{"formula": "Cu", "sg": "Fm-3m", "case": "vacancy-mediated Ti diffusion, substitutional on the Cu site, paired with V_Cu", "xc": "DFT-r2SCAN", "Bader atomic charge of titanium in the transition-state configuration [e]": 1.42, "magnetic moment of Ti at the transition state [μ_B]": 0.0, "relaxation volume at the saddle point [Å^3]": 2.6, "minimum Ti-Cu distance at the transition state [angstrom]": 2.51}